Simulation summary

PBEsol predicts that a sheet of GeCrTe3 (+3.2% biaxial strain in its plane) has a largest local magnetic moment (spin contribution) of 3.032 Bohr magnetons, a strain-induced change in total energy of 17.99 meV/atom and an average in-plane stress σ2D (+ tensile, − compressive) of 2.155 N/m. WC gives calcite-type cobalt carbonate (in the ferromagnetic phase) a largest local magnetic moment (spin contribution) of 2.598 Bohr magnetons. PBE gives trigonal CoFeSi in P-3m1, trigonal a largest local magnetic moment (spin contribution) of 2.695 Bohr magnetons. PBE+U gives monoclinic NiFeAg2O4 in C2/c, monoclinic a largest local magnetic moment (spin contribution) of 4.240 Bohr magnetons. r2SCAN predicts that orthorhombic Fe4YBa2O8 in Cmmm, orthorhombic has a largest local magnetic moment (spin contribution) of 3.880 Bohr magnetons. HSEsol gives cubic CoCs3F6 in Fm-3m, cubic (remark: not the ground state) a largest local magnetic moment (spin contribution) of 3.210 Bohr magnetons. r2SCAN predicts that rhombohedral Co2Fe3LiO8 in R3m, rhombohedral has a largest local magnetic moment (spin contribution) of 4.010 Bohr magnetons. PBE+U predicts that cubic Co4GdP12 in Im-3, cubic has a largest local magnetic moment (spin contribution) of 6.990 Bohr magnetons. PBE predicts that hexagonal Os4VHf in P6_3/mmc, hexagonal has a largest local magnetic moment (spin contribution) of 0.000 Bohr magnetons. revPBE predicts that tetragonal ZnMnTe2 in P-4m2, tetragonal has a largest local magnetic moment (spin contribution) of 3.948 Bohr magnetons. AM05 gives monoclinic AlFeBi2O6 in C2/m, monoclinic (pressurized to 4 GPa) (remark: doubtful) a largest local magnetic moment (spin contribution) of 2.225 Bohr magnetons. r2SCAN predicts that orthorhombic Mn2CO4 in Fddd, orthorhombic has a largest local magnetic moment (spin contribution) of 4.510 Bohr magnetons. PBEsol predicts that tetragonal CuCsRbBr4 in I-4m2, tetragonal has a largest local magnetic moment (spin contribution) of 0.411 Bohr magnetons. PBE+U gives monoclinic Fe2Li2SeO6 in C2/m, monoclinic a largest local magnetic moment (spin contribution) of 4.250 Bohr magnetons. LDA predicts that monoclinic cobalt chloride in C2/m, monoclinic has a largest local magnetic moment (spin contribution) of 2.396 Bohr magnetons. In the lab, CoCl2 (rhombohedral, R-3m) shows an ordered moment of 3.1 μB (for Co, neutron diffraction). r2SCAN gives triclinic V3La4MgO12 in P-1, triclinic a largest local magnetic moment (spin contribution) of 1.800 Bohr magnetons. PBEsol gives trigonal Sr2GeVO6 in P-3m1, trigonal a largest local magnetic moment (spin contribution) of 0.761 Bohr magnetons. r2SCAN gives orthorhombic FeAg3K2O4 in Ibam, orthorhombic a largest local magnetic moment (spin contribution) of 3.890 Bohr magnetons. SCAN predicts that rhombohedral Sc2LuTiO6 in R32, rhombohedral has a largest local magnetic moment (spin contribution) of 0.827 Bohr magnetons. r2SCAN+D3(BJ)-ATM predicts that V2Sn2S7Se in P3m1 (+2% uniaxial strain along [11-20]) has a largest local magnetic moment (spin contribution) of 1.263 Bohr magnetons. r2SCAN gives monoclinic CoCr2TlO6 in C2/m, monoclinic a largest local magnetic moment (spin contribution) of 2.800 Bohr magnetons. PBEsol gives KEuHfWO6 in F-43m (at 4.5 GPa) a largest local magnetic moment (spin contribution) of 6.723 Bohr magnetons. PBEsol gives Cd2MnTe3 in Cm (+1% uniaxial strain along [010]) a largest local magnetic moment (spin contribution) of 4.019 Bohr magnetons, a strain-induced change in total energy of 0.361 meV/atom and a uniaxial stress (tension positive) of 0.394 GPa. PBE+U predicts that CoFe2VO6 in P-1 has a largest local magnetic moment (spin contribution) of 4.240 Bohr magnetons.